According to r²SCAN, MgCu4Al8 (I4/mmm) has an average interband ε₂ between 800 and 2500 nm of 84.